First-principles data

| Crystal | Space group | Case | Theory | Remark | net magnetic moment μ [μ_B/atom] | observed |
|---|---|---|---|---|---|---|
| Ni5Co3Al8 | Pmmm | on the lattice of Ru5Co3Al8 | PBEsol | - | 0.09 | - |
| MnCoPt3Pd3 | No. 115 | - | PBEsol | - | 0.94 | - |
| MnFe3 | No. 123 | - | PBE | - | 1.89 | - |
| FeNiB2 | No. 119 | under biaxial strain of -3.6% in the (001) plane, other dimensions fixed | PBE | - | 0.25 | - |
| CrTaO2S2 | No. 65 | with the lattice vectors of CrVO2S2 | PBE | - | 0.46 | - |
| ScVAs2 | R-3m | -1.6% biaxial strain in the (0001) plane | PBEsol | - | 0.36 | - |
| ZrVSe4 | No. 7 | under biaxial strain of -3.6% in the (001) plane, other dimensions fixed | PBEsol | - | 0.17 | - |
| CoNi | No. 221 | - | AM05 | - | 1.14 | Co0.5Ni0.5 (alloy, fcc, Fm-3m): saturation moment per atom 1.173 μB (298 K) |
| CaMn2O3 | No. 65 | with the lattice vectors of SrMn2O3 | PBE | - | 1.24 | - |
| MoFe2Al | No. 139 | - | LAK | doubtful: it relaxed to a cell whose proportions differ from the given one's by over 8% | 0.00 | - |
| FePtB | No. 46 | - | PBEsol | - | 0.78 | - |
| Ir3Co | No. 65 | under biaxial strain of +2.25% in the (001) plane, other dimensions fixed | PBE | - | 0.00 | - |
| Mg2Co2Cd3 | No. 194 | - | PBE | - | 0.26 | - |
| Sr2FeSb2O6 | No. 139 | - | r2SCAN | - | 0.00 | - |
| Ca2HfVO6 | No. 123 | - | PBE | doubtful | 0.07 | - |
| Ca2TiMnO6 | No. 123 | - | PBE | not the ground state | 0.30 | - |
| Sc5Co3Pt6Al7 | No. 174 | - | PBE | - | 0.00 | - |
| MgMnGe | No. 129 | under uniaxial strain of -0.75% in the [001] direction | PBE | - | 0.69 | - |
| CrNiSTe | No. 156 | - | PBEsol | - | 0.56 | - |
| B2 PdMn | Pm-3m | +3% biaxial strain in the (110) plane | PBE | - | 0.00 | - |
| AgFeF4 | No. 65 | under uniaxial strain of -0.5% in the [100] direction | PBEsol | - | 0.00 | - |
| FePtB2 | No. 74 | - | PBE | - | 0.17 | - |
| rutile-type iron(II) fluoride | - | - | r2SCAN | - | 0.00 | FeF2 (amorphous): saturation moment per atom 1.3 μB (film, approximate; saturated at high field, below 21 K, magnetization) |
| CuSn2GeO4 | No. 8 | - | PBEsol | - | 0.00 | - |
| Gd5AgS8 | No. 82 | - | PBE+U | - | 0.50 | - |
| ordered VTa0.5Nb0.5O4 | No. 6 | magnetic ordering: ferromagnetic | r²SCAN+rVV10 | - | 0.31 | - |
| Ti6Ni7Ga16 | No. 225 | - | PBE | - | 0.00 | - |
| NbCo3 | No. 221 | with the lattice vectors of NbRu3 | PBEsol | - | 0.44 | unstrained NbCo3 (C15, Fd-3m): saturation moment per atom 0.128 μB |
| La2ScTiO6 | No. 87 | - | r2SCAN | - | 0.10 | - |
| MnRh2O4 | Fd-3m | +6.75% shear strain between [001] and [110] | PBE | - | 0.00 | - |
| MoV3Se8 | No. 12 | under biaxial strain of -2.4% in the (001) plane, other dimensions fixed | PBEsol | - | 0.24 | - |
| PdFe2 | No. 164 | - | LDA | - | 1.96 | - |